The band of the antisymmetric C-H stretch of CH3 bonded to N (the highest in wavenumber of 3 such; 2 modes per cell) at the reacting site after the step Ta(NMe2)5 → Ta(NMe2)4* + NMe2* on bare Ru(0001) (1.0 nm² cell) was studied in r²SCAN+rVV10 (remark: such values missed their lab check in r2SCAN+rVV10; the product may have lower forms), where its lowest harmonic frequency in the band equals 3101 cm-1 and its highest harmonic frequency in the band equals 3115 cm-1.
Within r²SCAN+rVV10, the band of the Si-O stretch of OH bonded to Si (2 modes per cell) at the reacting site before the step Hf-O-H* + SiH(NMe2)3 → Hf-O-SiH(NMe2)2* + HNMe2 (earlier: HfCl4 binds at O-H and loses Cl as HCl, then H2O replaces the grafted group's Cl with OH, releasing HCl (three times)) on α-cristobalite SiO2(101) with a single-silanol density of 4.9 nm⁻² (1.6 nm² cell) (remark: such values missed their lab check in r2SCAN+rVV10) is found to have a lowest harmonic frequency in the band of 934 cm-1 and a highest harmonic frequency in the band of 960 cm-1.